Crystal & Symmetry & Case & Functional & Bader charge of N (ground state) [e] & Change in the Bader charge of N (from the perfect crystal) [e] \\
\hline
β-Si$_{3}$N$_{4}$ & P6$_{3}$/m, #176 & Ti–H complex (Ti$_{\mathrm{Si}}$–H$_{\mathrm{i}}$), charge -1, atom: N with 2 Si at 1.65 to 1.69 Å and 1 Ti at 1.91 Å, 1.9 Å from the defect & DFT-r2SCAN & -2.08 & 0.23 \\